crystal & symmetry & functional & result \\
\hline
tetragonal CrMo$_{4}$W$_{3}$ & P4/mmm & r2SCAN & tungsten 5d density of states at the Fermi energy per eV per tungsten atom 0.39; molybdenum 4d density of states at the Fermi energy per eV per molybdenum atom 0.45; chromium 3d density of states at the Fermi energy per eV per chromium atom 0.69 \\
InTa3S6 & P63/mcm & r2SCAN & indium 5s density of states at the Fermi energy per eV per indium atom 0.069; indium 5p density of states at the Fermi energy per eV per indium atom 0.058; tantalum 5d density of states at the Fermi energy per eV per tantalum atom 1.05; sulfur 3p density of states at the Fermi energy per eV per sulfur atom 0.13 \\
Fe5Ni4 & I4/mmm & r2SCAN & iron 3d density of states at the Fermi energy per eV per iron atom 0.61; nickel 3d density of states at the Fermi energy per eV per nickel atom 0.68 \\
orthorhombic SnTi$_{3}$Hf$_{2}$ & Fmmm & r2SCAN & hafnium 5d density of states at the Fermi energy per eV per hafnium atom 0.54; titanium 3d density of states at the Fermi energy per eV per titanium atom 0.69; tin 5s density of states at the Fermi energy per eV per tin atom 0.029; tin 5p density of states at the Fermi energy per eV per tin atom 0.15 \\